Formula	Space group	Case	Theory	Result
intermetallic PtCu5	No. 65	-	rev-vdW-DF2	density of states within about 0.2 eV of the Fermi level 0.319 states/eV per atom
FeZnCr4O8	Cm	-	r²SCAN	largest spin moment on one atom 3.590 μB
Ge2ZrSnO6	No. 107	under 6 GPa pressure	HSE06@PBE	calculated smallest direct gap 3.558 eV
Pt2Si	I4/mmm	+2.4% biaxial strain in the (110) plane	GGA-PBEsol	strain normal to the (110) plane -1.307 %